Stillinger-Weber (force field) predicts that Cd4ZnS2Se3 (No. 160) (-2% biaxial strain in the (0001) plane) (remark: without LO-TO splitting) has an ω_max(Γ) of 422 cm-1.

DFT-PBEsol gives WRuRhPt (Pmmm) (remark: without LO-TO splitting) an ω_max(Γ) of 211 cm-1.

DFT-r2SCAN predicts that Cd2MgSTe2 (No. 156) (remark: without LO-TO splitting) has an ω_max(Γ) of 274 cm-1.

DFT-PBEsol predicts that lanthanum scandium gallium nitride (LaSc3GaN5) (No. 160) (remark: without LO-TO splitting) has an ω_max(Γ) of 608 cm-1.